First-principles data

Task: estimate the PET-OMat-S (machine-learned potential) result for Sr4N2Se (Cmcm) (remark: without LO-TO splitting).
Answer: top zone-centre optical mode 439 cm-1

Q: What does r²SCAN give for ordered Mg0.25Zn0.75S0.75Se0.25 (R3m, rhombohedral)?
A: The lowest optical-branch frequency at the BZ center (negative for an imaginary mode) is 84.53 cm-1 and the κL along the c axis at room temperature is 14.49 W/(m·K).

Q: What does r²SCAN give for NiAg3 (Pm-3m)?
A: The density is 10.22 g/cm3, the mean distance to the closest neighbouring atom is 2.800 Å, the lattice parameter a is 3.960 Å and the average Ag-site bond length (12 nearest neighbors) is 2.800 Å.

Task: estimate the PBEsol result for CrFe2Ir9 (P-3m1, trigonal).
Answer: bulk modulus 258 GPa

Task: estimate the PBEsol result for CaMgGa2Al (I-4m2, tetragonal).
Answer: lowest optical-branch frequency at the BZ center (negative for an imaginary mode) 104.7 cm-1, phonon contribution to the basal-plane electrical resistivity at room temperature 10.03 μΩ-cm, c-axis resistivity due to electron-phonon scattering at room temperature 20.62 μΩ-cm, electron-phonon coupling strength λ 0.237 and electronic mean free path at room temperature 17.08 nm

Task: estimate the SevenNet-0 (machine-learned potential) result for MgSnF6 (C2/m, monoclinic).
Answer: V/N 15.3 Å3/atom

Q: What does PBEsol give for ordered AgSn0.5Ge0.5Br3 (R3, rhombohedral) (under uniaxial strain of -4.5% in the [0001] direction)?
A: The strain energy per atom is 2.460 meV/atom and the stress along the uniaxial loading direction (positive for tension) is -0.587 GPa.

Task: estimate the r2SCAN+D3(BJ) result for Cs3TaS2Se2 (Fmm2) (remark: doubtful: it includes the strain energy of another functional's geometry).
Answer: formation energy -1.46 eV atom⁻¹

Q: What does PBEsol give for SrMgBiH (P4/nmm, tetragonal)?
A: The lowest optical-branch frequency at the BZ center (negative for an imaginary mode) is 63.85 cm-1.

Q: What does PET-OMat-S (machine-learned potential) give for HfNb5 (Cmmm, orthorhombic)?
A: The G_Hill is 16.23 GPa, the Young's modulus (Voigt–Reuss–Hill average) is 46.95 GPa, the Hill-averaged Poisson ratio is 0.447, the isotropic aggregate VP is 4.224 km s⁻¹, the transverse sound velocity vt of the polycrystalline aggregate is 1.313 km s⁻¹ and the Debye temperature derived from elastic moduli is 167.1 K.

Task: estimate the TASK result for MnV2O4 (Fd-3m) (on the lattice of ZnV2O4).
Answer: magnetic moment 1.29 Bohr magnetons per atom
As measured, unstrained MnV2O4 (spinel, Fd-3m) has a saturation moment per atom of 0.3 μB.

Q: What does HISS give for BaScSi (P4/nmm, tetragonal)?
A: The V/N is 29.0 Å3/atom.

Q: What does PBEsol give for LaScSe2 (R-3m, rhombohedral) (cell parameters taken from YScSe2)?
A: The mean distance to the closest neighbouring atom is 2.715 Å and the average La-site bond length (6 nearest neighbors) is 2.906 Å.

Task: estimate the LDA result for CaRu2S5O (Cm) (remark: doubtful: it includes the strain energy of another functional's geometry).
Answer: formation energy -0.93 eV atom⁻¹

Q: What does HSE12s give for CaIr2SiGe (I4mm, tetragonal) (remark: without LO-TO splitting)?
A: The top zone-centre optical mode is 413 cm-1.

Q: What does LDA give for Te5Se3O16 (Pm, monoclinic) (remark: doubtful: it includes the strain energy of another functional's geometry)?
A: The enthalpy of mixing ΔH_mix from the P42/mbc end members SeO2 and TeO2 is -7.236 meV/atom.